Formula, Space group, Case, Functional, Remark, Formation energy [eV per atom]
YbPdPb, "P-62m, no. 189", -, r2SCAN, doubtful, -0.75
Sr5Ta2Sb2O15, "P3m1, no. 156", -, LAK, doubtful: it includes the strain energy of another functional's geometry, -2.91
Hf4MoPd, "P4/mmm, no. 123", -, PBEsol, -, -0.24
Sr2Au2Sb, Immm, -, HSE06, -, -0.79
pyrite-type GeN2, -, -, revTPSS, doubtful: it includes the strain energy of another functional's geometry, 0.19
Mg4Ti2SiGeN8, Pm, -, r2SCAN, -, -1.27
Ag9Cu, "P2/m, no. 10", -, HSE06, -, 0.02
Hf4AuZnC2, "P-6m2, no. 187", -, r2SCAN, -, -0.72
Ba4N4ClF, "C2, no. 5", -, r2SCAN, -, -1.58
Ga6Al2P4Sb3As, "Cm, no. 8", -, HSE06, -, -0.39
Y3ZnGa3Ge2, "P-62m, no. 189", -, vdW-DF2, doubtful: it includes the strain energy of another functional's geometry, -0.43
CsRbHg2, "P-1, no. 2", -, PBEsol, -, -0.21
CoPt2Cu, "P4/mmm, no. 123", -, PBEsol, -, -0.12
BaCaCdPAs, "Cmc2_1, no. 36", -, BEEF-vdW, doubtful: it includes the strain energy of another functional's geometry, -0.97
AuBi2F12, P-1, "sheet, 1 layer", r²SCAN+D3(BJ), -, -1.71
Ba4CuAgAu2O8, I4/mmm, -, LDA, doubtful: it includes the strain energy of another functional's geometry, -1.80
Mg4PtPdGe2, "P-6m2, no. 187", -, HSE06, doubtful: it includes the strain energy of another functional's geometry, -0.59
Mo2SeTe3, "C2/m, no. 12", "two-dimensional (2D) nanosheet, number of layers: 1", HSE06, doubtful: it includes the strain energy of another functional's geometry, -0.42
Zr3RhGa5, P-62m, -, r²SCAN+SOC, doubtful: it includes the strain energy of another functional's geometry, -0.75
Li2MgCd3Sc2Te8, "C2, no. 5", -, r2SCAN, doubtful: it includes the strain energy of another functional's geometry, -0.94
Ag2WSe4, "I-42m, no. 121", -, r²SCAN+rVV10, -, -0.23
Pt5PdZn4, "P4/mmm, no. 123", -, r2SCAN, -, -0.52
Sn6Ge2Te3Se5, I4/mmm, -, PBEsol, -, -0.30
Sr2Sb2Te, "I4/mmm, no. 139", -, r²SCAN+SOC, -, -1.20